Simulation summary

gas-phase oxidative-addition pathway from RuH₂(PF₃)₃ + H₂ to RuH₄(PF₃)₃
functional: transition-state theory with Eckart tunneling on ωB97M-V//ωB97X-D3(BJ)
remark: this method missed its lab check on rates; in ωB97M-V at 300 °C it's limited by collisions, so only an upper bound; overstated, as the saddle lies below the reactants; may be far slower at low pressure
log10 of the fraction of collisions leading to reaction at 100 °C (high-pressure limit): 0.0
log10 of the fraction of collisions leading to reaction at 200 °C (high-pressure limit): 0.0
log10 of the fraction of collisions leading to reaction at 300 °C (high-pressure limit): 0.0
log10 of the fraction of collisions leading to reaction at 400 °C (high-pressure limit): -0.1

clean (110) surface of tungsten, reaction SiH2I2 → SiH2I* + I* at a full inhibitor layer of aniline (bound by aniline → C6H6N* + ½ H2; 2.0 per nm²), less one molecule per cell,, 1.48 nm² cell, gas at 10 Pa
functional: transition-state theory on optB88-vdW//r²SCAN+rVV10
remark: not checked against measurements; an upper limit; with estimated vibrations
log10 of the probability of reaction per gas-surface collision at 400 °C: 0.0

clean (0001) surface of ruthenium, reaction Ru(dmbd)(CO)3 → Ru(dmbd)(CO)2* + CO* (Ru(dmbd)(CO)3 = tricarbonyl(2,3-dimethylbutadiene)ruthenium) at a full inhibitor layer of acetylacetone (enol) (bound by Hacac → C5H7O2* + ½ H2; 2.5 per nm²), less one molecule per cell,, 1.57 nm² cell, gas at 10 Pa
functional: transition-state theory on optB88-vdW//r²SCAN+rVV10
remark: not checked against measurements; a higher saddle may lie on the way; an upper limit; the rate leaves out the wait in a deeper state, so may be far too fast; with estimated vibrations
log10 of the probability of reaction per gas-surface collision at 250 °C: 0.0

OH-terminated hexagonal La₂O₃(0001) at a coverage of 10.0 OH nm⁻², reaction OH* + aniline → NHPh* + H2O, 1.20 nm² cell, gas at 10 Pa
functional: transition-state theory on HSE06-D3(BJ)//r²SCAN+rVV10
remark: r2SCAN+rVV10 missed its lab check on sticking probabilities; the slab has a lower form; the surface has many forms, and lower ones may exist
log10 of the probability of reaction per gas-surface collision at 250 °C: -4.8

the gas-phase reaction Mo(MeCp)(CO)(NO) + Si(OH)2(OSiH3)2 → MoH(OSi(OH)(OSiH3)2)(MeCp)(CO)(NO), second reactant: a molecular model of a geminal silanol; surface modeled: silica
functional: transition-state theory with Eckart tunneling on ωB97M-V//ωB97X-D3(BJ)
remark: not checked against measurements; overstated, as the saddle lies below the reactants
log10 of the fraction of collisions leading to reaction at 100 °C (high-pressure limit): -4.4
log10 of the fraction of collisions leading to reaction at 200 °C (high-pressure limit): -5.2
log10 of the fraction of collisions leading to reaction at 300 °C (high-pressure limit): -5.7
log10 of the fraction of collisions leading to reaction at 400 °C (high-pressure limit): -6.0

clean (100) surface of TiN, reaction Mo(C6H6)2 → C12H11Mo* + H* (by C-H scission, on the surface's metal atoms) at a full inhibitor layer of aniline (bound by aniline → C6H6N* + ½ H2; 4.5 per nm²), 1.78 nm² cell, gas at 10 Pa
functional: transition-state theory on r²SCAN+rVV10
remark: not checked against measurements; a spectator ligand has slipped on or left its metal; a structure isn't fully relaxed; with estimated vibrations
log10 of the probability of reaction per gas-surface collision at 250 °C: -38.0

amorphous Si2N2O with 1.7 NH2, 3.4 OH and 3.4 NH per nm², reaction O-H* + HfCl4 → O-HfCl3* + HCl, 1.18 nm² cell, gas at 10 Pa
functional: transition-state theory on r²SCAN+rVV10
remark: this method missed its lab check on sticking probabilities; its edge-sharing tetrahedra may be unusually reactive; one patch of a glass that a learned potential made; the saddle may be that of another motion; the slab has a lower form
log10 of the probability of reaction per gas-surface collision at 250 °C: 0.0

hydroxylated m-ZrO₂(-111) surface (4.5 bridging OH/nm²), reaction O-H* + MoO2Cl2 → O-MoO2Cl* + HCl at a full inhibitor layer of acetylacetone (enol) (bound by Hacac + OH* → C5H7O2* + H2O; 3.0 per nm²), less one molecule per cell,, 1.33 nm² cell, gas at 10 Pa
functional: transition-state theory on HSE06-D3(BJ)//r²SCAN+rVV10
remark: not checked against measurements; from a constrained structure, not a true saddle; the reference layer relaxed to a lower form; with estimated vibrations
log10 of the probability of reaction per gas-surface collision at 400 °C: 0.0